maslovite (BiPtTe) / r2SCAN+rVV10 / density: 11.76 g/cm³ / energy above competing phases: -14 meV/atom / cohesive energy: 4.05 eV/atom / states at Fermi level: 0.47 per eV per atom [experimental value: BiPtTe (maslovite, Pa-3): density = 11.81 g/cm³]
CrMn2B4 [Immm] / r²SCAN / density: 6.01 g/cm³ / energy above competing phases: 2 meV/atom / cohesive energy: 5.38 eV/atom / states at Fermi level: 0.37 per eV per atom
CrMo7Br16Cl8 [Cm] / r2SCAN+U+rVV10 / density: 4.19 g/cm³ / energy above competing phases: 42 meV/atom
InGa2P3 [Cc] / r2SCAN+rVV10 / density: 4.42 g/cm³ / energy above competing phases: 14 meV/atom / cohesive energy: 3.67 eV/atom
La24In7O45(BO3) [Cm], no spin / r2SCANh / density: 6.23 g/cm³
Nb3Te4Se2 [C2/m] / r2SCAN+rVV10 / density: 6.95 g/cm³ / energy above competing phases: 16 meV/atom / cohesive energy: 4.66 eV/atom / states at Fermi level: 0.31 per eV per atom
LuFeCo2 [R-3m] / r²SCAN / density: 10.13 g/cm³ / energy above competing phases: 21 meV/atom / cohesive energy: 4.81 eV/atom / states at Fermi level: 0.65 per eV per atom
Sc2CuSi2 [C2/m] / r²SCAN / density: 4.21 g/cm³ / energy above competing phases: 21 meV/atom / cohesive energy: 5.00 eV/atom / states at Fermi level: 0.55 per eV per atom
ZnSc3N2 [P6_3/mmc] / r²SCAN / density: 4.42 g/cm³ / energy above competing phases: 97 meV/atom / cohesive energy: 5.35 eV/atom / states at Fermi level: 0.50 per eV per atom
Fe2Co4GaSi [P4/mmm] / r²SCAN / density: 8.23 g/cm³ / energy above competing phases: 48 meV/atom / cohesive energy: 4.77 eV/atom / states at Fermi level: 0.19 per eV per atom
HfTeSe4 [P2/m] / optB86b-vdW / density: 6.48 g/cm³ / energy above competing phases: 40 meV/atom
Ba2Ge2Se5 [Pnma] / r2SCAN+rVV10 / density: 5.11 g/cm³ / energy above competing phases: -10 meV/atom / cohesive energy: 4.21 eV/atom [experimental value: Ba2Ge2Se5 (orthorhombic): density = 5.113 g/cm³ (calculated from X-ray cell)]
Ta44WB90 [C2/m] / r²SCAN / density: 12.32 g/cm³ / energy above competing phases: 71 meV/atom / cohesive energy: 7.45 eV/atom / states at Fermi level: 0.31 per eV per atom
InGeTe3 [R-3] / optB86b-vdW / density: 5.97 g/cm³ / energy above competing phases: 9 meV/atom
PbSc2I2 [R-3m] / r2SCAN+rVV10 / density: 5.89 g/cm³ / energy above competing phases: -2 meV/atom / cohesive energy: 3.93 eV/atom
Ag2CdGeTeSe3 [Cm] / r2SCAN+rVV10 / density: 5.83 g/cm³ / energy above competing phases: 37 meV/atom / cohesive energy: 3.07 eV/atom
As4SeS2 [R-3m] / r2SCAN+D4 / density: 4.77 g/cm³ / energy above competing phases: 96 meV/atom / states at Fermi level: 0.01 per eV per atom
Sr2AsBr [R-3m] / r²SCAN / density: 4.12 g/cm³ / energy above competing phases: -40 meV/atom / cohesive energy: 3.79 eV/atom
AgZn2InS4 [I-4] / r2SCAN+rVV10 / density: 4.63 g/cm³ / energy above competing phases: 11 meV/atom / cohesive energy: 3.44 eV/atom
Ti2MoB2 [P4/mbm] / r²SCAN / density: 6.18 g/cm³ / energy above competing phases: 20 meV/atom / cohesive energy: 6.18 eV/atom / states at Fermi level: 0.47 per eV per atom
V3Mo13 [Amm2] / r²SCAN / density: 9.57 g/cm³ / energy above competing phases: 4 meV/atom / cohesive energy: 5.52 eV/atom / states at Fermi level: 0.52 per eV per atom
Ba8Sr7MoO4(O2)14 [P1] / r²SCAN / density: 4.97 g/cm³ / energy above competing phases: 114 meV/atom / cohesive energy: 4.68 eV/atom
Ni24Ge8N [Pm-3m], no spin / r²SCAN / density: 9.17 g/cm³ / cohesive energy: 4.66 eV/atom / states at Fermi level: 0.683 per eV per atom
KNaO [P4/nmm] / r2SCAN+rVV10 / density: 2.72 g/cm³ / energy above competing phases: -5 meV/atom / cohesive energy: 2.94 eV/atom